Q: What does DFT (PBEsol) give for CuPdTiY (F-43m)?
A: The net magnetization is 0.18 μB/atom.

Q: What does rVV10 give for CoO4Rh (P2/m)?
A: The net magnetization is 0.14 μB/atom.

Task: estimate the r2SCAN+rVV10 result for Au5Ru (Cmmm).
Answer: net magnetization 0.34 μB/atom

Q: What does PBEsol+SOC give for Pd3V (Fmmm)?
A: The net magnetization is 0.12 μB/atom.

Q: What does rMS-RPBEl give for MnRuW2 (Fm-3m)?
A: The net magnetization is 0.49 μB/atom.

Q: What does DFT (r2SCAN) give for Co7Rh (Fm-3m) (using the RhCu7 cell parameters)?
A: The net magnetization is 1.81 μB/atom.

Q: What does r2SCAN+rVV10 give for S2Te2TiW (P-6m2)?
A: The net magnetization is 0.02 μB/atom.

Q: What does WC give for CoRe2Sn3 (Cmmm) (using the Mn2CoSn3 cell parameters) (remark: doubtful: the result may owe much to the strain of another method's geometry)?
A: The net magnetization is 0.17 μB/atom.